Simulation summary

PbB2O4 (P2/c, #13) by r2SCAN => density 5.75 g cm⁻³, E_compound − E_competing phases 29 meV per atom, atomization energy per atom 6.03 eV atom⁻¹; vs measured: PbB2O4 (phase not stated): density = 5.598 g/cm³